Computed values

9R-barium ruthenate (space group R-3m, No. 166), uniaxial [0001] strain of +1.6% / r2SCAN+SOC / average DOS within approximately ±0.4 eV of the Fermi level 0.578 states/eV per atom / E<sub>strain</sub> 2.441 meV atom⁻¹ / uniaxial normal stress (compression negative) 3.511 GPa
Y<sub>5</sub>SbAs<sub>4</sub> (space group Immm, No. 71) / rev-vdW-DF2 / average DOS within approximately ±0.2 eV of the Fermi level 0.124 states/eV per atom
Ag<sub>2</sub>SbAlSe<sub>4</sub> (space group I-4, No. 82) / r2SCAN+D3(BJ)-ATM (remark: doubtful: it includes the strain energy of another functional's geometry) / formation enthalpy -0.4 eV/atom
Cu<sub>2</sub>ZnIn<sub>2</sub>Se<sub>5</sub> (space group Cm, No. 8) / HSE / calculated band gap 0.8 eV